Calculated properties

Within DFT (r2SCAN), Mg2PtH2 (I4/mmm, no. 139) is found to have an energy of formation of -0.34 eV/atom.